[r2SCAN+rVV10] GeSbS (Pnna), at 300 K: lattice thermal conductivity = 2.4 W/(m K), isotopically pure lattice thermal conductivity = 2.5 W/(m K), lattice thermal conductivity in 100 nm grains = 1.4 W/(m K), lattice thermal diffusivity = 1.8 mm²/s, isochoric heat capacity = 1.32 MJ/(m³ K), heat capacity weighted anharmonic linewidth percent of frequency = 1.1
[DFT-r2SCAN] lanthanum beryllium vanadium sulfide (La₃BeVS₇) (P6₃, hexagonal), at 300 K: lattice thermal conductivity = 1.7 W/(m K), isotopically pure lattice thermal conductivity = 1.7 W/(m K), lattice thermal conductivity in 100 nm grains = 1.3 W/(m K), lattice thermal diffusivity = 1.0 mm²/s, isochoric heat capacity = 1.67 MJ/(m³ K), heat capacity weighted anharmonic linewidth percent of frequency = 1.9